DFT results

Crystal & Space group & Case & Theory & Remark & Result & experiment \\
\hline
V4CrFe & P4/mmm & +2% biaxial strain in the (001) plane & HSE06 & without LO-TO splitting & maximum zone-center phonon frequency (no LO-TO splitting) 366 cm-1 & - \\
chalcopyrite copper indium telluride & - & - & SevenNet-0 (machine-learned potential) & - & ΔE$_{f}$ -0.30 eV/atom & formation enthalpy -107.1 kJ/mol \\
BaSrPdAg & Amm2, #38 & +1% isotropic strain within the (001) plane & r2SCAN+SOC & - & mean atomic volume 31.6 Å^3/atom & - \\
Al4P3N & Pm-3m & - & TM & - & mean atomic volume 14.1 Å^3/atom & - \\
BeZnSe$_{2}$ & R-3m, #166 & - & HISS & doubtful & theoretical E$_{gap}$ 0.50 eV & - \\
CsHSe & P2$_{1}$/m, #11 & - & DD-RSH-CAM & - & theoretical E$_{gap}$ 5.14 eV & - \\
Ta$_{2}$VPt & P4/mmm, #123 & - & MACE-MPA-0 (machine-learned potential) & - & frequency of the lowest Γ-point optical mode (negative values denote imaginary frequencies) 81.70 cm-1 & - \\
TiZn$_{2}$Ge & C2/m, #12 & - & HSE12+SOC & - & mean atomic volume 14.8 Å^3/atom & - \\
zinc-blende Si$_{0.5}$Ge$_{0.5}$ & - & ε$_{biax}$ = +2% in the (110) plane, all other strains zero & PBEsol & - & strain-induced change in total energy 10.32 meV atom⁻¹; direction-averaged in-plane stress σ$_{ip}$ (positive for tension) 3.732 GPa & - \\
Sn$_{3}$TeSe$_{5}$ & R3, #146 & -0.75% isotropic strain within the (0001) plane & LDA & - & theoretical E$_{gap}$ 0.00 eV & - \\
InSnGaF$_{6}$ & P3, #143 & - & HSE06 & - & theoretical E$_{gap}$ 3.93 eV & - \\
ScKSe$_{2}$ & R3m, #160 & - & HSE06 & - & theoretical minimum vertical band gap 2.646 eV & - \\
ScNbO4 & Cmc21 & - & MACE-MPA-0 (machine-learned potential) & - & ΔE$_{f}$ -3.06 eV/atom & - \\
ZnScGaSe$_{3}$Te & P1, #1 & - & PBEsol & - & low-frequency dielectric constant 11.5 & - \\
Sn$_{3}$PtS$_{6}$Se$_{2}$ & P3m1, #156 & - & vdW-DF-cx & doubtful: the gap is so narrow that the bands may be inverted & electron band mass 0.53 mₑ & - \\
WNi4 & I4/m & - & r2SCAN & - & ΔE$_{f}$ -0.06 eV/atom & - \\